Calculated properties

* the reaction CH3CH2C(O)CHCHC* + O* → CH3CHC(O)CHCHC* + OH* on Rh(211): r2SCAN+rVV10//rev-vdW-DF2 (remark: the same calculation in rev-vdW-DF2 missed its lab check; the slab's lower magnetic state isn't used) activation barrier from the separately adsorbed reactants 1.12 eV